Computed values

Li2HfF6 (space group P-31m) | LDA | effective mass of electrons: 3.25 mₑ
hexagonal NbSiC$_2$ (space group P6$_3$mc) | PBEsol | cell volume per atom: 12.2 Å³ per atom
orthorhombic AlB$_3$N$_4$ (space group Imm2), at 2 gigapascals | PBE+D3(BJ) | maximum distance from Al to its first-shell neighbors: 1.692 Å | dilatation ΔV/V: -5.490 %
orthorhombic ZrTiSi$_2$ (space group Pmn2$_1$), -3% [100] uniaxial strain | PET-OMat-S (machine-learned potential) | strain energy: 7.629 meV/atom | uniaxial stress (tension positive): -5.124 GPa